Calculations on O2 as a molecular interstitial in a low-density model of amorphous InGaZnO4 at 5.53 g/cm³ (site: beside a void, form at q = 0: triplet O2, metal bonds: none on either O) with DFT-r2SCAN (remark: a learned potential made the glass; not checked against measurements, and a related check on crystals missed; one site in one model) yield a correlation energy U including structural relaxation of -0.29 eV.